Computed values

hydroxylated monoclinic HfO2(-111), with 2.3 terminal OH and 2.3 bridging OH per nm², Hf atom (in H2HfO2; bonded to 2 O, and to 2 O of the surface) of the adsorbed product of the step O-H* + O-Hf(OH)3* → (O)2Hf(OH)2* + H2O (earlier: HfCl4 binds at O-H and loses Cl as HCl, then H2O replaces the grafted group's Cl with OH, releasing HCl (three times)), coverage 0.76 per nm² by PBEsol ΔSCF on r2SCAN+rVV10 geometries (remark: its lab check passed, but had no case like this; the product may have lower forms; less sure for a transition metal in a compound) -> ΔBE(Hf 4f7/2) vs. the substrate peak 0.31 eV